DFT results

Formula & Symmetry & System & Method & Remark & Result & observed \\
\hline
Mg2GeO4 & R-3 & - & DD-RSH-CAM+SOC & - & calculated band gap 7.9 eV & Mg2GeO4 (spinel, Fd-3m): optical gap = 5.1 eV (film, spectroscopic ellipsometry) \\
PtCu5Zn6 & No. 71 & neutral Cu on the Zn site (next to 7 Cu, 1 Pt and 4 Zn), 36-atom simulation cell, with respect to the elemental phases & DFT (r2SCAN) & doubtful: it relaxed to a cell whose proportions differ from the given one's by over 8% & defect formation energy 0.3 eV & - \\
SnBiSbTe4 & No. 10 & - & hybrid DFT (HSE06) & - & calculated smallest direct gap 0.657 eV; hole mass (harmonic mean over directions) 0.147 m_e & - \\
Mo4Ge3Si5 & P4mm & neutral Si vacancy (site 5 of 5), 48-atom cell, from the pure elements & hybrid DFT (HSE06) & doubtful: it includes the strain energy of another functional's geometry & defect formation energy 3.6 eV & - \\
HfAgCuIn(110) surface & No. 216 & d_slab = 13.8 Å & DFT (PBEsol) & doubtful: the cells may differ in a second way, such as a distortion that only some of them made, so their differences needn't come from the stated change & surface energy 1.4 J/m² & - \\
ZrNiAuAl & No. 164 & - & DFT (r2SCAN) & - & lattice constant a 4.262 Å; lattice constant c 8.388 Å; density 9.407 g/cm³; mean distance to the nearest neighbour 2.558 Å; shortest distance between two atoms 2.532 Å & - \\
Na2HOBr & No. 11 & neutral H monovacancy, 30-atom simulation cell, with respect to the elemental phases & WC & doubtful: it includes the strain energy of another functional's geometry & defect formation energy 3.1 eV & - \\
half-Heusler ZrNiGe & F-43m & (110) surface, 8.2 Å film & DFT (PBEsol) & - & ionization potential 3.8 eV & - \\
Pr2Ag2O5 & No. 12 & - & DFT (PBEsol) & - & density of states within about 0.4 eV of the Fermi level 1.264 states/eV per atom; spin polarisation near the Fermi level 93.26 %; largest spin moment on one atom 1.590 μB & - \\
SrRuTeO6 & P312 & - & N12 & - & largest spin moment on one atom 1.399 μB & - \\
Zr3Fe2Rh & No. 123 & neutral Rh monovacancy, 24 atoms/cell & DFT (r2SCAN) & - & density of states within about 0.4 eV of the Fermi level 0.759 states/eV per atom; spin polarisation near the Fermi level -8.16 %; net spin moment of the cell 5.283 μB; largest spin moment on one atom 1.758 μB & - \\
WRu2Zn & No. 123 & - & r2SCAN+D3(BJ)-ATM & - & density of states within about 0.2 eV of the Fermi level 0.481 states/eV per atom; mean Fermi velocity 4.100 10⁵ m/s & - \\